Within PET-OMat-S (machine-learned potential), intermetallic CoCu (space group Pm-3m) is found to have a total energy with respect to the Amm2 structure of 153.9 meV per atom. HgSnSeTe (space group R3m) was studied in HSE06 (remark: doubtful: it includes the strain energy of another functional's geometry), where its total energy with respect to the Amm2 structure equals -68.59 meV per atom. Within rigid-ion Morse (force field), tetragonal perovskite BaTiO3 is found to have a total energy with respect to the Amm2 structure of 0.00 meV per atom. ordered SnS0.5Te0.5 (space group P4/mmm) was studied in RPA@r2SCAN, where its total energy with respect to the Amm2 structure equals 59.07 meV per atom.